Simulation summary

With HISS, we obtain for a Ga-site vacancy close to the Al2SiO5/GaN(0001) interface (6.1 Å into the GaN from interface 1, the Ga face, (0001), of GaN against Al2SiO5, at a site bonded to 4 N) (remark: one site in one model; a metastable level in HSE06; the defect moves or rebonds away from this site; a broken-symmetry spin state; the same calculation in HSE06 missed its lab check) a +2/+1 CTL relative to the GaN VBM of 1.63 eV.
Calculations on a Ga-site vacancy close to the interface of SiO2 on the polar GaN faces (3.9 Å into the GaN from interface 2, the N face, (000-1), of GaN against SiO2, at a site bonded to 4 N) with DFT (r2SCAN) (remark: one site in one model; a metastable level in HSE06; the defect moves or rebonds away from this site; not converged with the cell's size; an unsure charge correction; the same calculation in HSE06 missed its lab check) yield a +3/+2 CTL relative to the GaN VBM of 0.62 eV.
With DFT (r2SCAN), we obtain for C_N near the Al2O3/GaN(0001) interface (4.1 Å into the GaN from interface 1, the Ga face, (0001), of GaN against Al2O3) (remark: one site in one model; the same calculation in HSE06 missed its lab check) a 0/-1 CTL relative to the GaN VBM of 0.37 eV.
With hybrid DFT (HSE06), we obtain for nitrogen vacancy near the HfO2/GaN(0001) interface (6.2 Å into the GaN from interface 2, the N face, (000-1), of GaN against HfO2, at a site bonded to 4 Ga) (remark: one site in one model; a metastable level; this method missed its lab check) a +3/+2 CTL relative to the GaN VBM of 0.65 eV, an E_CBM(GaN) − ε(+3/+2) of 2.56 eV, a +3/+2 trap level above the valence band edge of amorphous HfO2 of 1.27 eV, a CTL (+3/+2) depth below the a-HfO2 CBM of 4.28 eV, a +2/+1 CTL relative to the GaN VBM of 0.51 eV and an E_CBM(GaN) − ε(+2/+1) of 2.70 eV.
Calculations on an N vacancy near the Si3N4/polar-GaN interfaces (3.7 Å into the amorphous Si3N4 from interface 2, the N face, (000-1), of GaN against Si3N4, at a site bonded to 3 Si) with HISS (remark: one site in one model; includes a wider rearrangement of the stack; the carrier is trapped on other atoms nearby; not converged with the cell's size; the same calculation in HSE06 missed its lab check) yield a +1/0 CTL relative to the GaN VBM of 1.16 eV and a 0/-1 CTL relative to the GaN VBM of 2.15 eV.
With HISS, we obtain for V_Ga close to the coherent Al0.25Ga0.75N/GaN(0001) heterointerface, Al0.25Ga0.75N strained to GaN (3.5 Å into the Al0.25Ga0.75N from interface 2, the N face, (000-1), of GaN against Al0.25Ga0.75N, at a site bonded to 4 N) (remark: one site in one model; a metastable level in HSE06; the defect moves or rebonds away from this site; includes a wider rearrangement of the stack; the same calculation in HSE06 missed its lab check) a +3/+2 CTL relative to the GaN VBM of 1.27 eV.
Calculations on a single aluminum vacancy near the interface of fully strained Al0.5Ga0.5N on (0001)-oriented GaN (1.0 Å into the Al0.5Ga0.5N from interface 2, the N face, (000-1), of GaN against Al0.5Ga0.5N, at a site bonded to 4 N) with HISS (remark: one site in one model; a metastable level in HSE06; the defect moves or rebonds away from this site; a broken-symmetry spin state; the same calculation in HSE06 missed its lab check) yield a +2/+1 CTL relative to the GaN VBM of 0.36 eV.